Simulation summary

crystal	symmetry	case	theory	remark	result
orthorhombic iridium monosilicide	Pnma	I_i center, ground-state site, I source: HI, by-product: H2	RPBE on rescaled r2SCAN geometries	not checked against measurements; the lowest interstitial has a host atom off its site, which may take a high barrier to reach; the small cell strains the interstitial, raising its energy	solution energy without ZPE correction 5.94 eV; solution energy with zero-point vibrational energy (ZPVE) evaluated at the r2SCAN level 5.96 eV
the aqueous cleavage of the Ge-H bond of Ge(SiH3)3-H (a cluster model of SiGe) by OH⁻ with N(CH3)4⁺	-	3 further explicit waters, etchant at 1 mol/L, its parts already together, direct path with no adduct	ωB97M-V/SMD//B3LYP-D4	this method missed its lab check; no saddle was found, so a constrained structure stands in for it	G_rel of the first TS (Ge-O forming, Ge-H breaking) at 25 °C, referenced to the free reactants 117.5 kJ mol⁻¹
α-cristobalite SiO2(101) with 4.9 single silanols per nm²	-	reaction O-W(NtBu)2(NMe2)* + H2O → O-W(NtBu)(NHtBu)(NMe2)(OH)* (addition across a double bond; following O-H* + W(NtBu)2(NMe2)2 → O-W(NtBu)2(NMe2)* + HNMe2; the grafted W is bonded to one O of the surface), 1.63 nm² cell	r2SCAN+rVV10	charges from the smooth valence density	total Bader charge of the atoms that came from the gas, at the transition state 0.03 e; Σq_Bader over the gas-derived atoms, products adsorbed 0.06 e
β-silicon nitride	-	Cd_Si center, charge -1, spin 1/2, about Cs symmetry, nucleus: N with 2 Si at 1.73 Å and 1 Cd at 2.14 Å, with the most spin	r2SCAN on HSE06 geometries	in a test radical the isotropic part was over 25% off the all-electron value	isotropic ¹⁴N hfcc 46.1 MHz; ¹⁴N anisotropic hyperfine constant b (A∥ = a + 2b) 34.4 MHz
amorphous indium gallium zinc oxide with an atomic ratio of In:Ga:Zn = 4:1:1	-	O atom (neighbours In at 2.11 Å (which has 5 O), In at 2.21 Å (6 O), In at 2.36 Å (6 O), In at 2.45 Å (4 O); 3.62 Å from the defect) at an O vacancy holding one H (charge -1; as H on metal; the missing O was bonded to 1 In and 2 Ga; nearest metals Ga at 1.6 Å, In at 1.7 Å, Ga at 2.1 Å, In at 3.5 Å and In at 3.6 Å)	LAK ΔSCF on r2SCAN geometries	not checked against measurements; a learned potential made the glass; it may ionize in a larger cell; metals trap two of the electrons, and in HSE06 such forms are almost never as stable as charge +1; without the cell's charged background, about 0.2 eV higher per unit of positive charge	ΔEB(O 1s) with respect to the pristine-film O average -0.43 eV
corundum (alumina)	-	Zn_Al–Va_Al pair, charge -1, spin 3/2, about C1 symmetry, nucleus: Al with 6 O at 1.82 to 2.00 Å, 3.71 Å from the atom with the most spin, mean of 2 alike	HSE06	the ground state is unsure; the isotropic part lacks core polarization	aluminum-27 A-tensor principal value closest to zero -7.21 MHz; principal ²⁷Al hyperfine coupling of second-largest magnitude -8.56 MHz; ²⁷Al principal hyperfine constant Aii (largest in magnitude) -8.73 MHz
zb-ZnS:Cd with Cd on 4.17% of cation sites	-	cell and ions relaxed to zero stress, single Zn46Cd2S48 SQS cell	LDA	not checked against measurements	energy above the wurtzite phase -6.7 meV per formula unit
diffusion of the pair of substitutional Zn and a vacancy on Al sites along the Σ5 (310)[001] symmetric tilt grain boundary in L12 Al3Sc	-	-	RPBE	not checked against measurements	Em along [001] 0.95 eV; Em along [1-30] 1.95 eV; excess migration barrier over bulk for the easiest direction 0.02 eV; migration barrier in the easiest direction minus the bulk's, plus the segregation energy -1.11 eV
zinc-blende ZnS	F-43m	Ni migration by the interstitial mechanism, path: the lowest for long-range travel, charge 0	PBEsol	not checked against measurements	lowest principal component of the activation elastic dipole tensor, transition state minus the orientation average of the ground state (positive if the crystal expands) -1.9 eV; middle principal value of the elastic dipole difference between the transition state and the orientational average of the ground state, positive for expansion -1.4 eV; maximum eigenvalue of the elastic dipole difference P_saddle − ⟨Pgs⟩, with ⟨ ⟩ the average over orientations (positive = expansive) 4.0 eV
clean aluminum (111) surface	-	ordered monolayer of the alkyne C6H10 (R-C≡CH → RCC* + ½ H2, R = butyl), grafting density 3.63 molecules/nm², 1 per simulation cell	optB88-vdW on rev-vdW-DF2 geometries	not checked against measurements; a thicker slab binds a little more weakly	per-molecule reaction energy ΔEr (from the uncoated surface and gaseous reactant, ΔEr < 0 favorable) -0.98 eV
HfO2	Pca21	Mg on Hf's site next to Si on Hf's site, charge -1, spin 1/2, about C1 symmetry, nucleus: Si with 6 O at 1.75 to 1.89 Å, part of the defect, 1.75 Å from the atom with the most spin	DD-PBE0 on HSE06 geometries	this charge is never the stable one; the electron may be partly the host's own; the isotropic part lacks core polarization	²⁹Si a_iso 33.4 MHz; anisotropic HF interaction constant b for ²⁹Si (defined by A∥ = a + 2b) -0.82 MHz
gas-phase ligand exchange RhCl3 + Si(CH3)3(N(CH3)2) → Rh(N(CH3)2)Cl2 + SiCl(CH3)3	-	-	ωB97X-D3(BJ)	a ground state's spin is unsure	Rh-N bond length in the first product (bond formed by the reaction) 1.86 angstrom; first-product Mayer bond order for the newly created Rh–N bond 1.03; net atomic charge of Rh in the first product by Hirshfeld partitioning 0.41 e
amorphous Ga-Zn oxide (Ga:Zn = 1:1)	-	O atom (bonded to 3 Ga and 1 Zn; to 2 Ga and 1 Zn without the defect; 3.54 Å from the defect) at an O vacancy holding one H (charge -1; as H on metal; the missing O was bonded to 1 Ga and 3 Zn; nearest metals Zn at 1.7 Å, Zn at 1.9 Å, Ga at 2.2 Å, Zn at 2.6 Å and Ga at 3.2 Å)	r2SCAN	not checked against measurements; a learned potential made the glass; metals trap two of the electrons; without the cell's charged background, about 0.2 eV higher per unit of positive charge; with the core hole its sign may differ	O 1s XPS binding energy shift (initial-state approximation) referenced to the mean of all O sites in the defect-free film -0.83 eV; initial-state contribution to the O 1s binding energy shift, referenced to the same atom with no defect present 0.01 eV
Ta2O5 (amorphous)	-	one Kr atom, at one cell's bottleneck, in a ring of 6 Ta and 6 O atoms, centred 1.97 Å from the nearest atom of the undisturbed glass, closest contact Kr to O 2.75 Å, at the transition state	r2SCAN+rVV10	a learned potential made the glass; bonds of the glass change	guest harm. vib. freq. (highest, glass fixed) 180 cm-1; 2nd largest harmonic wavenumber of the guest species with the host immobilized 160 cm-1
the aqueous cleavage of the Si-Si bond of SiF-Si at a corner of a ten-atom cage cut from silicon and capped with H, as on a (111) face (a cluster model of silicon) by HF2⁻ with NH4⁺	-	3 further explicit waters, etchant at 1 mol/L, its parts already together, associative path	ωB97M-V/SMD//B3LYP-D4	this method missed its lab check; no saddle was found, so a constrained structure stands in for it	electronic energy of the second transition state (Si–Si bond breaking) with respect to the isolated reactants 29.2 kJ mol⁻¹
Sc at the Cu(111)/TiN(111) coincidence interface with N-terminated TiN	-	Cu replaced by a solute atom 0.5 Å from the interface, coverage one solute per 0.66 nm², 4 and 3 surface cells matched, relative rotation 30°, TiN strained -2.4% and -2.4%	r2SCAN	not checked against measurements; an idealized interface, with no sites tried inside the TiN; the two sides sheared, so it depends on the coverage	impurity segregation energy with respect to the substitutional position in bulk Cu (negative = attractive) -2.46 eV
stibnite antimony trisulfide	-	Si_i center	r2SCAN+rVV10	-	nearest-neighbor Si-S distance (charge state +4) 2.09 angstrom; nearest-neighbor Si-S distance (charge state +2) 2.11 angstrom; nearest-neighbor Si-S distance (charge state 0) 2.12 angstrom
zinc blende GaN with Sr on 25% of the cation sites and Ti on 25% of the cation sites	-	stress-free, one quasi-random Ga24Sr12Ti12N48 cell	PBEsol	not checked against measurements	energy above the wurtzite phase 124.9 meV per formula unit
Fe(CO)2(N2)⁻ formation through loss of neutral CO in DEA to gaseous Fe(CO)3(N2)	-	-	CCSD(T)//ωB97X-D3(BJ)	not checked against measurements; some of this molecule's thresholds have a large triples correction; spin-contaminated	thermochemical threshold at 0 K 0.42 eV
6-atom gold cluster supported on monolayer SnS2 in the 1T phase	-	best structure from the search, no reaction with the substrate	r2SCAN+rVV10	this method missed its lab check; rests on an intact structure that is metastable against reacting with the surface	energy gain per atom on clustering of isolated adatoms (positive if clustering is favourable) 1.01 eV; E_detach (one atom to an isolated adatom) 1.07 eV
interfacial Ga in the Cu(111)/Si3N4(0001) coincidence interface (beta polymorph of Si3N4)	-	one solute atom per 0.50 nm², with Si3N4 strained -0.3% and -0.3% to fit a 9:1 surface-cell match at 0° rotation	RPBE	the same calculation in r2SCAN missed its lab check; an idealized interface, with no sites tried inside the Si3N4; the fracture surfaces are metastable; the conductor would break within itself first	Rice-Wang ΔW_sep per solute, solute retained on the cleaved Cu surface (< 0 embrittling) -0.23 eV
H-occupied O vacancy in amorphous In-Y oxide with In:Y = 5:1	-	site average	HSE06	a learned potential made the glass; not checked against measurements; leaves out levels buried in the valence band, so may be too shallow; some of its traps are shallow in r2SCAN, and may ionise in a larger cell	occupied Kohn–Sham defect level relative to the CBM, q = -1 -0.60 eV
amorphous In-Zn oxide (In:Zn = 5:1)	-	O atom (neighbours Zn at 1.97 Å (which has 4 O), In at 2.10 Å (5 O), Zn at 2.10 Å (4 O), In at 2.33 Å (6 O); 1.61 Å from the defect) at an O vacancy (charge +2; the missing O was bonded to 1 In and 2 Zn; nearest metals Zn at 2.0 Å, Zn at 2.1 Å, In at 2.3 Å, Zn at 3.2 Å and In at 3.6 Å), 1 eV broadening, energy scale calibrated to ZnO's measured peak	LAK with a full core hole on r2SCAN geometries	not checked against measurements; a learned potential made the glass	cross section at the 1st of 3 maxima in the O K-edge NEXAFS spectrum 0.93 Mb; absolute height of the 2nd of 3 peaks in the oxygen K-edge absorption spectrum 0.72 Mb; peak absorption cross section σ_peak at the oxygen K edge (3rd peak out of 3) 0.62 Mb
amorphous In-Zn-O with In:Zn = 1:3	-	O atom (bonded to 5 Zn; to 4 Zn without the defect; 3.17 Å from the defect) at interstitial H (charge -1; as H on metal; nearest metals Zn at 1.6 Å, Zn at 2.4 Å, Zn at 2.4 Å, Zn at 2.7 Å and Zn at 3.2 Å)	r2SCAN	such values missed their lab check; a learned potential made the glass; usually not the lowest form at this charge; includes a lasting rearrangement of the glass	C_Q (e²qQ/h) of ¹⁷O 2.63 MHz; η (EFG) 0.78